Calculated properties

compound	space group	experimental value	method	remark	formation energy [eV/atom]
CsAsH	C2/m, No. 12	-	LDA	doubtful: it includes the strain energy of another functional's geometry	-0.34
scandium zinc nitride (Sc3ZnN)	R-3c, No. 167	-	MACE-MPA-0 (machine-learned potential)	-	-1.00
SiC	Amm2, No. 38	SiC (cubic, F-43m): formation enthalpy = -66.9 kJ/mol (298 K)	r²SCAN+rVV10	-	0.13
scandium palladium germanide (ScPd6Ge2)	P-62m, No. 189	-	PET-OMAD-S (machine-learned potential)	-	-0.61
Tl2O2ClBr	Pmm2	-	SevenNet-0+D3(BJ) (machine-learned potential)	-	-0.77
LaPtAlSi2	I4mm	-	r²SCAN+SOC	-	-0.87
Ni2Ge3O8	C2/m	-	HSE06	-	-1.60
zeta′-Au5Sn	-	formation enthalpy = -34.8 kJ/mol (ζ′, hcp)	vdW-DF3-opt2	-	-0.05
Au-Cu-Sn compound Au5CuSn6	P-31m, No. 162	-	r²SCAN+SOC	doubtful: it includes the strain energy of another functional's geometry	-0.11
MnP-type PdSi	Pnma, No. 62	formation enthalpy = -57.8 kJ/mol, or -0.3 eV/atom	rMS-RPBEl	-	-0.56
Rb2K2OBr2	I4/mmm	-	MACE-MPA-0 (machine-learned potential)	-	-1.57
titanium iron ruthenium silicide (Ti3Fe2Ru4Si3)	Imm2, No. 44	-	rev-vdW-DF2	-	-0.79
La-Zr-Zn compound La2Zr3Zn2	R3m, No. 160	-	r²SCAN+SOC	doubtful: it includes the strain energy of another functional's geometry	-0.10
MnFeAl2	Fm-3m	-	LDA	doubtful: it includes the strain energy of another functional's geometry	-0.28
cadmium mercury telluride (CdHg4Te5)	I-4, No. 82	-	HSE06	-	-0.34
Ti5C4N	Immm, No. 71	-	PET-OMat-S (machine-learned potential)	-	-1.08